Computed values

formula  space group  system  theory  remark  result
CaFeIrGe$_2$  I$\bar{4}$m2  +0.75% (100) biaxial strain  r2SCAN  -  volume 17.7 Å³ per atom
TaNO$_2$F$_6$  C2/m  under 1 GPa pressure  rev-vdW-DF2  -  volume 13.1 Å³ per atom
HfNb$_3$C$_2$P$_2$  P3m1  -  r2SCAN  -  formation energy -1.02 eV per atom
Pd$_2$AgSn  Pmmm  -  TPSS  doubtful: it includes the strain energy of another functional's geometry  formation energy -0.36 eV per atom